[PBEsol] tin dioxide (space group Pbca), +0.5% biaxial strain in the (001) plane: softest optical mode frequency at q = 0 (negative if unstable) = 88.37 1/cm
[PBEsol] AlAsGa₂P₂ (space group Cm), +1.6% uniaxial strain along [100], other dimensions held: softest optical mode frequency at q = 0 (negative if unstable) = 64.98 1/cm